First-principles data

* ordered BaSn0.5Ge0.5 in Amm2: PBEsol+D3(BJ) calculated band gap 0.0 eV
* CuZn2GaTe4 in I-42m, under biaxial strain of -0.8% in the (100) plane: HSE06 calculated band gap 1.7 eV
* RuPdAlGa in Pmmm, using the RuPdZnGa cell parameters: HSE06 calculated band gap 0.0 eV
* KC2N2Br in C2/m: PBE0+SOC calculated band gap 7.4 eV
* HgZn3S2Se2 in Pm, [100] axis strained by +3%, remaining dimensions unchanged: r2SCAN calculated band gap 1.1 eV
* CsRbK4Te2H2 in I4/mmm, uniaxial [110] strain of -1.5%: HSE06 calculated band gap 3.2 eV
* AgGaGeSe4 in I-4, +1.2% uniaxial strain along [100]: evGW0@r2SCAN calculated band gap 2.4 eV; vs observed: unstrained AgGaGeSe4 (tetragonal): band gap 2.27 eV
* Ca3MgN in Pm-3m, using the Sr3MgN cell parameters: HSE12+SOC calculated band gap 0.0 eV
* Zn6TeS4Se in Cm: B1WC calculated band gap 2.7 eV
* Si6CSn2Ge3 in C2, under biaxial strain of +1.6% in the (001) plane: HISS calculated band gap 0.7 eV
* LaCuAl3 in I4mm, using the LaAuAl3 cell parameters: HSE06 calculated band gap 0.0 eV
* Ti2Sn in P6_3/mmc, at 8 gigapascals: PBEsol+SOC calculated band gap 0.0 eV